Ta2Ag (space group C2/m), (001) face, slab: large; RPBE; adsorption energy of O by RPBE: 1.88 eV
Dy2CF2 (space group P4/nmm); r²SCAN+rVV10; bulk modulus: 120 GPa
Bi31MoAs16S32 (space group Pm); r²SCAN+rVV10; volume: 26 Å³ per atom
Mg2MnN2 (space group C2/m), (20-1) face; r²SCAN+rVV10; work function: 3.1 eV
BaSrZr2O6 (space group Pmn21); r²SCAN; formation energy: -3.6 eV per atom
Ta3S4 (space group P63/m); r²SCAN; formation energy: -1.1 eV per atom
omeiite (OsAs2) (space group Pnnm); r²SCAN; bulk modulus: 181 GPa
CaAl2C2 (space group P-3m1); the study of doping limits (r²SCAN, against HSE06's band edges); p-type doping limit above the valence-band top: -0.04 eV; n-type doping limit below the conduction-band bottom: -0.88 eV; higher doping limit: -0.04 eV
Ta2B (space group I4/mcm); r²SCAN; bulk modulus: 261 GPa
Ba3WN4 (space group Pbca); r²SCAN; calculated band gap: 2.3 eV
TlAl3V4O16 (space group R-3); r²SCAN+rVV10; volume: 13 Å³ per atom
Zn(OH)F (space group Pnma); r²SCAN+rVV10; net magnetic moment: 0.0 μB per atom
Hf3Pt2CuInSn2 (space group Imm2), (101) surface; r²SCAN; surface energy: 1.7 J/m²
NbMo7 (space group P4/mmm), (111) face; r²SCAN; work function: 4.1 eV
Co11Ni2In (space group P4/nmm); r²SCAN; formation energy: 0.0 eV per atom
ScRe3N6 (space group P63/mcm); r²SCAN; net magnetic moment: 0.0 μB per atom
Ho3Ga5 (space group Cmcm), (010) face; r²SCAN; surface energy: 1.3 J/m²
Na6MgCd8Al8P16 (space group P1), (111) face; r²SCAN; surface energy: 0.6 J/m²
K3NaFe2O8 (space group C2/c); r²SCAN; volume: 15 Å³ per atom
Ba3SrGe2 (space group Pmc21); r²SCAN; bulk modulus: 26 GPa
Mn3ZnGa4 (space group P4/mmm); r²SCAN; formation energy: -0.2 eV per atom
BaAuGe (space group P63/mmc); r²SCAN (remark: the magnetic order is undecided); largest atomic moment: 0.04 μB; magnetisation: 0.02 T; size of the spin polarisation at Fermi level: 18 %
Ca5Mg4N6 (space group C2/m); r²SCAN; formation energy: -0.9 eV per atom
TiO2 (space group Pbca); r²SCAN; energy above competing phases: 49 meV/atom